We ran HSE06-D3(BJ)//r2SCAN+rVV10 on the reaction In(CH3)2* → InCH3* + CH3(g) (desorption of a radical) at a surface Sb atom on otherwise adsorbate-free GaSb(110) surface (1.58 nm² simulation cell) (remark: not checked against measurements; its electronic state is in doubt) and found that its desorption reaction energy is 2.40 eV.

When the reaction NH2* → NH2(g) (desorption of a radical) at a surface C atom on diamond (111) face with all other surface sites capped by H atoms (co-adsorbed H on an adjacent C, slab supercell with 0.88 nm² surface area per side) is calculated with RPBE//r2SCAN+rVV10 (remark: not checked against measurements), the desorption reaction energy is 3.04 eV.